Calculated properties

With MACE-MPA-0 (machine-learned potential), we obtain for Lu2Hf2O7 (C2/m, No. 12) a cell volume per atom of 16 Å^3/atom.

Calculations on NaZr2BiTe2 (R-3m, No. 166) with BEEF-vdW yield a cell volume per atom of 29 Å^3/atom.

Calculations on YAlPAs (R3m, No. 160) with PBEsol yield a cell volume per atom of 26 Å^3/atom.

With SCAN+rVV10, we obtain for Na3Ta2BiO9 (P-3m1, No. 164) a cell volume per atom of 13 Å^3/atom.

Calculations on ordered TaMo0.5W0.5N2 (Amm2, No. 38) with PBEsol yield a cell volume per atom of 10 Å^3/atom.

With HSE06+D3(BJ), we obtain for HfPbSe3Te (P3m1, No. 156) a cell volume per atom of 26 Å^3/atom.

With SevenNet-0 (machine-learned potential), we obtain for Ba2SrAl2AsP3 (Cm) a cell volume per atom of 27 Å^3/atom.

With SOGGA, we obtain for LaLuO3 (P-6m2, No. 187) a cell volume per atom of 20 Å^3/atom.

With HSE06, we obtain for NiAu3 (C2/m, No. 12) a cell volume per atom of 16 Å^3/atom.

Calculations on Sn5SiP6 (Cm, No. 8) with rVV10 yield a cell volume per atom of 26 Å^3/atom.

Calculations on MgZn5O6 (P-3m1, No. 164) (+1% uniaxial strain parallel to [0001]) with r²SCAN+D4 yield a cell volume per atom of 10 Å^3/atom.

Calculations on Fe2Pd3Au (P4/mmm, No. 123) with HSEsol yield a cell volume per atom of 14 Å^3/atom.